rutile germania [P4₂/mnm], point defect Y_Ge, charge 0, spin 1/2, about Cs symmetry, nucleus: Ge with 6 O at 1.88 to 1.91 Å, 4.28 Å from the atom with the most spin, mean of 2 alike by HSE06 (remark: the isotropic part lacks core polarization) → isotropic hyperfine coupling A_iso of the ⁷³Ge nucleus 1.35 MHz, b(⁷³Ge) (hyperfine tensor with A∥ = a + 2b) -0.10 MHz